1. Co2PtAl4 (R3m), R3m site ordering, fraction of unlike pairs = 50%: r²SCAN density 7.338 g/cm³, mean distance to the nearest neighbour 2.417 Å